Formula & Case & Theory & Remark & Result \\
\hline
amorphous GaZnO_x (Ga/Zn = 1/2) & Ga atom (bonded to 5 O; 2.43 Å from the defect) at interstitial H (charge -1; as a hydroxyl; nearest metals Ga at 2.4 Å, Zn at 2.5 Å, Zn at 2.5 Å, Zn at 2.6 Å and Zn at 3.0 Å) & DFT (r2SCAN) & such values missed their lab check; a learned potential made the glass; it may ionize in a larger cell; metals trap two of the electrons, and in HSE06 such forms are almost never as stable as charge +1 & quadrupole coupling C_Q of ⁷¹Ga -26.9 MHz; field-gradient asymmetry η 0.29 \\
α-cristobalite SiO2(101) with mixed OSiMe3/OH termination (2.4 and 2.4 nm⁻², respectively) & etch step (*O)Si(CH3)3 + HF(g) → (*O)SiF(CH3)2 + CH4(g) (HF replacing CH3), 1.63 nm² cell & transition-state theory on ωB97M-V//r2SCAN+rVV10 with a CCSD(T) cluster correction & r2SCAN+rVV10 missed its lab check on barriers & log10 of the rate of crossing the barrier in s⁻¹ (from the gas at 1 Torr, per free site, 25 °C) -22.8; log10 of the rate of crossing the barrier in s⁻¹ (from the gas at 1 Torr, per free site, 250 °C) -12.0; log10 of the rate of crossing the barrier in s⁻¹ (from the gas at 1 Torr, per free site, 600 °C) -6.2; log10 of the rate constant of crossing the barrier in s⁻¹ (from the adsorbed state, 25 °C) -18.3; log10 of the rate constant of crossing the barrier in s⁻¹ (from the adsorbed state, 250 °C) -5.4; log10 of the rate constant of crossing the barrier in s⁻¹ (from the adsorbed state, 600 °C) 1.5 \\